First-principles data

orthorhombic KAu₂As in Cmcm, no. 63 was studied in PET-MAD-S 1.6+D3(BJ) (machine-learned potential), where its polycrystalline shear modulus in the Voigt-Reuss-Hill approximation equals 9.13 GPa, its VRH-averaged elastic modulus E equals 24.82 GPa, its ν_H equals 0.359, its longitudinal wave speed c_L in a polycrystal equals 2.344 km s⁻¹, its v_t (polycrystal) equals 1.097 km s⁻¹ and its Debye temperature Θ_D from the average sound velocity equals 121.4 K.

trigonal GeGa₄Se₇ in P3̄m1, no. 164 was studied in rev-vdW-DF2, where its volume equals 22.0 Å^3/atom.

Within PBEsol, Ac2SeTeBr2 in P-3m1 is found to have a formation energy per atom of -1.76 eV/atom.

tetragonal SrNiCoSn₂ in P4/nmm, no. 129 (+1% biaxial strain in (001), no Poisson relaxation) was studied in PBEsol, where its mean density of states in a window of roughly ±0.2 eV centred on E_F equals 0.871 states/eV per atom, its energy relative to the unstrained structure equals 2.114 meV atom⁻¹ and its average in-plane stress (σ_xx + σ_yy)/2 (tensile > 0) equals 1.787 GPa.